DFT results

Hf5Si3 in contact with Si (100), with interfacial Bi / r²SCAN / interfacial energy σ: 1.02 J/m²
VCoSi in contact with c-BN (001) / r²SCAN / interfacial energy σ: 4.38 J/m²
P-3m1 La2O3(0001) on Fm-3m Mg2Sn(110) / r2SCAN+rVV10 / work of separation W_sep: 0.93 J/m² / shortest film–substrate distance: 1.98 Å / interface dipole potential: -1.24 eV
largely disordered ZnZr on amorphous Al2O3 with 4.5 O/nm² between them / r2SCAN with HSE06 band edges (remark: a learned potential made the glass; doubtful) / barrier height ΦBp: 4.781 eV
Yb3Si5 on InP(001) / r2SCAN with HSE06 band edges (remark: this method failed a lab check: a barrier's change between two contacts on one III–V crystal; this method failed a lab check: a barrier's change between two nitrides or other such compounds on Si or Ge) / barrier height ΦBn: 0.32 eV / barrier height ΦBp: 1.01 eV
P4/mmm CoPt (101)/P6_3/mmc Nb2AlC (0001) / r2SCAN+rVV10 / work of separation W_sep: 5.16 J/m² / shortest film–substrate distance: 2.50 Å / contact potential difference V_CPD: 0.25 eV
a-Al0.6Si0.4O1.03N0.44 in contact with GaN / r2SCAN with hybrid band edges (remark: a learned potential made the glass; this method failed a lab check: barrier for electrons) / conduction band discontinuity (Al0.6Si0.4O1.03N0.44 minus GaN): 2.522 eV
I-42d CdSiAs2(110) on P-4m2 InGaP2(112) [zincblende (110)], fit 3 / r2SCAN+rVV10 with HSE06 band edges (remark: not checked against measurements) / valence band offset of CdSiAs2 with respect to InGaP2: 0.20 eV / conduction band offset of CdSiAs2 with respect to InGaP2: -0.13 eV
F-43m CuCl (110)/P4_2/mnm MgF2 (110) / r2SCAN+rVV10 / work of separation W_sep: 0.23 J/m² / shortest film–substrate distance: 2.18 Å / interface dipole potential: -0.07 eV
arsenic replacing silicon at the interface of TiC(111) with 4H-SiC(000-1), 3.05×10¹⁴ cm⁻² / HSE06 (remark: a nearly equal site gives another shift; an idealized interface; the same calculation in r2SCAN failed its lab check on Si and Ge) / substitutional site energy on the Si site in the interior of 4H-SiC, relative to the main interface site: 0.12 eV / energy difference with respect to the main interface site for an impurity on an Si lattice site in the fourth atomic plane of the 4H polytype of SiC: 0.00 eV / energy change on moving the impurity from the main interface site to a substitutional Si site in the second atomic plane of 4H-SiC: 0.06 eV
Pm-3n Mo3Ga (100)/Pnma Sb2S3 (100) / r2SCAN+rVV10 / shortest film–substrate distance: 2.34 Å / interface dipole potential: -0.98 eV
F-43m CdS(100) on I-42d CuAlTe2(001), fit 3 / r2SCAN+rVV10 / ideal work of separation: 1.92 J/m² / shortest cross-interface distance d_min: 2.30 Å / interface dipole energy: 0.39 eV
Ta2C on α-Ga2O3(0001) / r²SCAN / interfacial energy σ: -0.96 J/m²
Pbcn CaNb2O6 (100)/R-3m Ba3As2O8 (0001) / r2SCAN+rVV10 / work of separation W_sep: 1.42 J/m² / shortest film–substrate distance: 2.28 Å / interface dipole potential: -0.84 eV
a-Ta0.6Ge0.4O2.3 in contact with 4H-SiC / r2SCAN with hybrid band edges (remark: a learned potential made the glass; this method failed a lab check: barrier for electrons) / conduction band discontinuity (Ta0.6Ge0.4O2.3 minus 4H-SiC): 0.631 eV
MoIr3 in contact with diamond (100) / r2SCAN with HSE06 band edges (remark: this method failed its lab check) / barrier height ΦBn: 4.41 eV / barrier height ΦBp: 0.89 eV